compound  case  functional  remark  result
reaction Ni(iPr-amd)2* → Ni(iPr-amd)* + iPr-amd* on Ni/Si-terminated NiSi(111)  iPr-amd: N,N'-diisopropylacetamidinate  RPBE//rev-vdW-DF2  the barrier may be far too high, as the path may not begin at the reactant's lowest pose  activation barrier from the adsorbed reactant 0.97 eV; energy of the transition state relative to the gas-phase reactant 0.86 eV
an isolated pair of neutral B and Ar atoms  lowest electronic state found, spin-unrestricted  scalar-relativistic r²SCAN  -  net number of unpaired spins (0.3 Å apart) 1; net number of unpaired spins (0.35 Å apart) 1; net number of unpaired spins (0.4 Å apart) 1; net number of unpaired spins (0.45 Å apart) 1; net number of unpaired spins (0.5 Å apart) 1; net number of unpaired spins (0.6 Å apart) 3
a-InGaZnO (In:Ga:Zn = 2:2:1)  O atom (bonded to 1 In, 1 Ga and 2 Zn; 3.74 Å from the defect) at interstitial H (charge -1; as a hydroxyl; nearest metals Ga at 2.4 Å, In at 2.4 Å, Zn at 2.5 Å, Zn at 2.7 Å and In at 3.1 Å)  HSE06 on r²SCAN geometries  such values missed their lab check; a learned potential made the glass; metals trap two of the electrons, and in HSE06 such forms are almost never as stable as charge +1; includes a lasting rearrangement of the glass  quadrupole coupling C_Q of ¹⁷O -3.65 MHz
amorphous In-Ga-Zn oxide (In:Ga:Zn = 3:2:1)  In atom (with a share of the trapped electrons; neighbours O at 2.20, 2.21, 2.30, 2.31 and 2.33 Å; nearest metal In at 2.85 Å; 4.74 Å from the defect) at interstitial H (charge -1; as a hydroxyl; nearest metals Zn at 2.6 Å, Ga at 2.6 Å, In at 2.8 Å, Ga at 2.9 Å and Zn at 3.3 Å)  HSE06 ΔSCF on r²SCAN geometries  not checked against measurements; a learned potential made the glass; metals trap two of the electrons, and in HSE06 such forms are almost never as stable as charge +1; includes a lasting rearrangement of the glass; without the cell's charged background, about 0.2 eV higher per unit of positive charge  core-level In 3d binding-energy shift (relative to its element's mean in the defect-free film) -0.50 eV